First-principles data

formula & case & theory & remark & core-level C 1s binding energy (from the vacuum level of the adsorbate-free surface, calibrated to one measured line) [eV] \\
\hline
(101)-oriented α-cristobalite SiO$_2$ with surface concentrations of 2.4 × 10¹⁴ OSi(CH3)3/cm² and 2.4 × 10¹⁴ OH/cm² & surface C atom (bonded to 3 H, and to B of the adsorbate; 0.5 Å below the adsorbate-free surface's top heavy atom) beside reacted BH3 (turned into CH6B (with CH3 from the slab, on Si)), coverage 0.61 per nm² & r2SCAN ΔSCF on r2SCAN+rVV10 geometries & its lab check passed, but had no case like this; one of several forms of this termination; other products may be lower & 288.93 \\